First-principles data

Q: What does r2SCAN give for Gd3AlO6 (Cmc21) (at 600 K)?
A: The median free path (heat carriers) is 26 nm, the median speed (heat carriers) is 2.8 km/s and the median lifetime (heat carriers) is 7.6 ps.